the (001) beta-K2SO4-type Tl2SeO4 surface was studied in r2SCAN+rVV10, where its surface energy equals 0.2 J/m2. RbAlI3 [P21/c, No. 14] was studied in an optimally tuned hybrid (PBE-based), where its tuned share of exact exchange at short range equals 36.8 % and its spread of the Wannier function that it's tuned on equals 10.11 Å². Within HSE06 with spin-orbit coupling, MgPt3O6 [Cmmm, No. 65] is found to have a theoretical band gap of 1.2 eV. Within DFT (r2SCAN), the neutral oxygen vacancy in Ba3SrO4 [Pm-3m, No. 221] is found to have a change of the net moment by a vacancy of 1.04 μB. Within DFT (r2SCAN), the (001) YAg2 surface [I4/mmm, No. 139] is found to have a work function of 4.3 eV. Within an independent-particle absorption spectrum (r2SCAN+rVV10, shifted to HSE06's gap), Rb4MgCl6 [R-3c] (gap: HSE06, wavelength: 589, thickness: 500) is found to have a theoretical height of the onset of absorption above the band gap of 0.05 eV, a refractive index at 589 nm of 1.61 and a birefringence at 589 nm of 0.009. the (211) Nb6OsAl surface [Pm-3, No. 200] was studied in DFT (r2SCAN), where its surface energy equals 2.6 J/m2. the (110) ScNbRu2 surface [Fm-3m, No. 225] was studied in DFT (r2SCAN), where its work function equals 4.2 eV.